First-principles data

monoclinic Lu4O5S in C2/c
functional: DFT-r2SCAN
average volume per atom: 14.2 Å3/atom

orthorhombic HfOsB in Pmma
functional: DFT-r2SCAN
average volume per atom: 13.1 Å3/atom

KBe2AlF8 in C2/m
functional: DFT-r2SCAN
average volume per atom: 12.9 Å3/atom

monoclinic TlInThF6 in Pm
functional: DFT-HSE06
average volume per atom: 18.6 Å3/atom

ScCrF6 in R32
functional: r2SCAN+U
average volume per atom: 13.2 Å3/atom

orthorhombic NaOsO3 in Pnma
functional: DFT-PBE
average volume per atom: 11.1 Å3/atom

orthorhombic Co2TeSeBr2 in Pmm2
functional: r2SCAN+rVV10
average volume per atom: 22.0 Å3/atom

Fe2As2O7 in P1
functional: r2SCAN+U
average volume per atom: 12.3 Å3/atom